Simulation summary

We ran r2SCAN on the point defect Al_Zn (next to 4 Ta and 8 Zn) in tetragonal Zn3Ta (P4/mmm, no. 123) (1 out of 24) and found that its substitution energy E_sub is 0.09 eV.

We ran r2SCAN on the point defect Ti_La in rhombohedral LaKS2 (R-3m, no. 166) (1 out of 7) and found that its substitution energy E_sub is 3.26 eV.

When the point defect Si_In (site 3 of 4) in orthorhombic In7P6As (Imm2, no. 44) (1 out of 14) is calculated with HSE06 (remark: doubtful), the substitution energy E_sub is 1.51 eV.

When the point defect Hf_Y in orthorhombic Ni5YB2 (Immm, no. 71) (1 out of 4) is calculated with r2SCAN, the substitution energy E_sub is 0.02 eV.